An interstitial tantalum atom (Ta<sub>i</sub>) in Si (in its lowest form at each charge) was studied in HSE, where its formation energy change ΔE<sub>form</sub> of the defect in charge state 0 for a -1.5% hydrostatic change in cell volume equals 61 meV, its formation energy change ΔE<sub>form</sub> of the defect in charge state 0 for a +1.5% hydrostatic change in cell volume equals -56 meV, its formation energy shift for q = 0 under -2% in-plane biaxial strain on (001), energetically preferred orientation equals 81 meV, its formation energy shift for q = 0 under +2% in-plane biaxial strain on (001), energetically preferred orientation equals -109 meV, its change in defect formation energy at -1% strain under uniaxial stress along [110] for charge state 0, most favorable orientation equals 14 meV and its change in defect formation energy at +1% strain under uniaxial stress along [110] for charge state 0, most favorable orientation equals -34 meV.

Titanium incorporated on the silicon sublattice (TiSi) in 3C-SiC (in its lowest form at each charge) was studied in HSE (remark: not checked against measurements), where its formation energy change ΔE<sub>form</sub> of the defect in charge state 0 for a -1.5% hydrostatic change in cell volume equals 115 meV, its formation energy change ΔE<sub>form</sub> of the defect in charge state 0 for a +1.5% hydrostatic change in cell volume equals -112 meV, its change in defect formation energy at -2% biaxial strain in the (001) plane for charge state 0 equals 183 meV, its change in defect formation energy at +2% biaxial strain in the (001) plane for charge state 0 equals -217 meV, its change in defect formation energy at -1% strain under uniaxial stress along [110], charge state 0 equals 50 meV and its change in defect formation energy at +1% strain under uniaxial stress along [110], charge state 0 equals -57 meV.

Lithium incorporated on the aluminum sublattice (LiAl) in AlN (in its lowest form at each charge) was studied in HSE (remark: not checked against measurements), where its change in charged-state formation energy at E<sub>F</sub> = VBM, q = -2, hydrostatic ΔV/V = -1.5% equals 73 meV, its change in charged-state formation energy at E<sub>F</sub> = VBM, q = -2, hydrostatic ΔV/V = +1.5% equals -82 meV, its strain-induced shift in formation energy under -2% in-plane biaxial strain on (001), q = -2, E<sub>F</sub> = E<sub>VBM</sub> equals 538 meV, its strain-induced shift in formation energy under +2% in-plane biaxial strain on (001), q = -2, E<sub>F</sub> = E<sub>VBM</sub> equals -633 meV, its change in defect formation energy at -1% strain under uniaxial stress along [100] for charge state -2, most favorable orientation, Fermi level at the VBM equals 108 meV and its change in defect formation energy at +1% strain under uniaxial stress along [100] for charge state -2, most favorable orientation, Fermi level at the VBM equals -114 meV.

The fluorine–vacancy complex (FO–VO) in alpha-Al<sub>2</sub>O<sub>3</sub> (R-3c, no. 167) (in its lowest form at each charge) was studied in HSE (remark: not checked against measurements), where its change in charged-state formation energy at E<sub>F</sub> = VBM, q = +1, hydrostatic ΔV/V = -1.5% equals 10 meV, its change in charged-state formation energy at E<sub>F</sub> = VBM, q = +1, hydrostatic ΔV/V = +1.5% equals -18 meV, its strain-induced shift in formation energy under -2% in-plane biaxial strain on (001), q = +1, E<sub>F</sub> = E<sub>VBM</sub> equals 56 meV, its strain-induced shift in formation energy under +2% in-plane biaxial strain on (001), q = +1, E<sub>F</sub> = E<sub>VBM</sub> equals 100 meV, its change in defect formation energy at -1% strain under uniaxial stress along [100] for charge state +1, most favorable orientation, Fermi level at the VBM equals -12 meV and its change in defect formation energy at +1% strain under uniaxial stress along [100] for charge state +1, most favorable orientation, Fermi level at the VBM equals 4 meV.

Within HSE, a vacancy of O next to a vacancy of O in HfO2 (Pca21) (in its lowest form at each charge) (remark: not checked against measurements) is found to have a change in charged-state formation energy at E<sub>F</sub> = VBM, q = -4, hydrostatic ΔV/V = -1.5% of 111 meV, a change in charged-state formation energy at E<sub>F</sub> = VBM, q = -4, hydrostatic ΔV/V = +1.5% of -105 meV, a strain-induced shift in formation energy under -2% in-plane biaxial strain on (001), q = -4, E<sub>F</sub> = E<sub>VBM</sub> of -180 meV, a strain-induced shift in formation energy under +2% in-plane biaxial strain on (001), q = -4, E<sub>F</sub> = E<sub>VBM</sub> of -76 meV, a ΔE^f (q = -4, E<sub>F</sub> = E<sub>v</sub>, σ ∥ [100], ε = -1%) of -132 meV and a ΔE^f (q = -4, E<sub>F</sub> = E<sub>v</sub>, σ ∥ [100], ε = +1%) of 109 meV.